Calculated properties

pristine monoclinic HfO₂(001), Si atom (bonded to 3 Cl and Si, and to 2 O of the surface) of intact adsorbed Si2Cl6, adsorbed at an areal density of 0.95/nm² | r²SCAN ΔSCF on r²SCAN+rVV10 geometries (remark: its lab check passed, but had no case like this; the surface is metastable, as it has a lower form; at best metastable, as a reacted form is lower) | core-level Si 2p3/2 binding energy (from the vacuum level of the adsorbate-free surface, calibrated to one measured line) 107.71 eV